{"compound": "RhCu", "space_group": "Amm2", "method": "SevenNet-l3i5 (machine-learned potential)", "remark": "without LO-TO splitting", "top optical phonon [cm-1]": 239}
{"compound": "chalcopyrite ZnGeAs2", "space_group": "I-42d", "experiment": "band gap = 1.15 eV", "method": "evGW0@r²SCAN", "theoretical band gap [eV]": 1.2}
{"compound": "La3K3S3TeSe2", "space_group": "Cm", "method": "PBEsol+D3(BJ)", "remark": "doubtful: it includes the strain energy of another functional's geometry", "energy of formation [eV/atom]": -1.8}
{"compound": "Ba2CuNiO4 (barium copper nickel oxide)", "space_group": "C2/m", "system": "-3% biaxial strain in the (001) plane, other dimensions held", "method": "hybrid DFT (HSE06)", "largest spin moment on one atom [μB]": 0.646, "energy relative to the unstrained cell [meV/atom]": 21.17, "mean in-plane stress, positive in tension [GPa]": -7.628}
{"compound": "NbFeNiSi2 (niobium iron nickel silicide)", "space_group": "I-4m2", "system": "on the lattice of ZrFeNiSi2", "method": "DFT (PBEsol)", "density of states within about 0.2 eV of the Fermi level [states/eV per atom]": 0.651}
{"compound": "LaPtAs (lanthanum platinum arsenide)", "space_group": "I41md", "method": "DFT (r2SCAN)", "remark": "without LO-TO splitting", "top optical phonon [cm-1]": 228}
{"compound": "Al6SbAsTe4", "space_group": "C2/m", "method": "HISS", "volume [Å³/atom]": 23}
{"compound": "ScAgS2 (scandium silver sulfide)", "space_group": "P-421m", "method": "DFT (PBEsol)", "elastic Debye temperature [K]": 349.2}
{"compound": "RbLiZnF6 (rubidium lithium zinc fluoride)", "space_group": "P312", "method": "HSE03", "volume [Å³/atom]": 16}
{"compound": "Zn2SiO4", "space_group": "I-42m", "experiment": "Zn2SiO4 (R-3): formation enthalpy = -1636.7 kJ/mol, or -2.4233 eV/atom (298 K)", "method": "DFT (PBEsol)", "energy of formation [eV/atom]": -2.1}
{"compound": "Lu6WO12 (lutetium tungsten oxide)", "space_group": "R-3", "method": "DFT (r2SCAN)", "static permittivity": 24}
{"compound": "Al2InPAs2", "space_group": "I-4m2", "method": "MGGAC", "theoretical smallest direct gap [eV]": 2.331}
{"compound": "Al7P2As3Sb2", "space_group": "R3m", "system": "-1.5% biaxial strain in the (10-10) plane", "method": "DFT (PBEsol)", "energy relative to the unstrained cell [meV/atom]": 4.652, "mean in-plane stress, positive in tension [GPa]": -2.113}
{"compound": "ordered Mg0.5Cd0.5O", "space_group": "R3m", "system": "+3.6% biaxial strain in the (0001) plane", "method": "DFT (r2SCAN)", "remark": "doubtful: two programs disagree under PBEsol", "lattice thermal conductivity along the c axis at 300 K [W/(m K)]": 14.54}
{"compound": "Mn-In-Sn compound MnInSn", "space_group": "I4mm", "method": "DFT (r2SCAN)", "remark": "doubtful: the cell is unstable against strain in DFT", "elastic constant C11 [GPa]": 89.49, "elastic constant C12 [GPa]": 35.59, "elastic constant C13 [GPa]": 32.52, "elastic constant C33 [GPa]": 66.23, "elastic constant C44 [GPa]": -123.2}
{"compound": "GeBi2Se4", "space_group": "R-3m", "system": "at 1 GPa", "method": "r²SCAN+rVV10", "change in volume [%]": -2.430}